DFT results

RhPtPb$_{4}$ [Cmme, #67] | PBE | calculated band gap: 0.0 eV
Pb$_{2}$Pd$_{3}$Ga [R$\bar{3}$m, #166] | AM05 | calculated band gap: 0.0 eV